{"compound": "solid Rh(C6H8)(C5H4Me) (C6H8 has SMILES C1=CCCC=C1)", "system": "molecular solid, P21/c, 4 f.u. per primitive cell, assumed isostructural with the iridium analogue", "method": "rev-vdW-DF2", "remark": "this method missed its lab check on differences between like compounds; melting and decomposition are ignored; this method overstates metal-organics' vapor pressures, on average over tenfold; this functional's sublimation energies depend on the pseudopotentials", "log10 of the vapor pressure in Pa at 25 °C": 0.2, "log10 of the vapor pressure in Pa at 75 °C": 2.6, "log10 of the vapor pressure in Pa at 125 °C": 4.3, "temperature at which the vapour pressure of the solid reaches 1 Torr [K]": 338}